First-principles data

crystal; space group; functional; formation energy from the elements [eV per atom]
BaCsF6Hg; No. 74; r²SCAN; -2.65
FrO8RuS2; No. 12; r²SCAN; -1.49
CuSc2Sn6; No. 65; r²SCAN; -0.28
Pt4ScSn3Sr2; No. 115; r²SCAN; -0.94
Ag5Ba2In4; No. 69; r²SCAN; -0.29
N3Sc2Si3Ti4; No. 15; r²SCAN; -1.34
O4OsRh; No. 65; r²SCAN; -1.11
TaNbAs4; Cm; r²SCAN; -0.57